Computed values

crystal; space group; system; theory; result
Bi1 F12 Li2 P1; #2; -; HSE06@PBE; calculated minimum vertical band gap 4.663 eV
face-centered cubic Pd; -; at 2.5 gigapascals; WC; "N(E) within ~0.2 eV of EF 2.099 states/eV per atom; mean Fermi velocity ⟨vF⟩ 3.017 10⁵ m/s"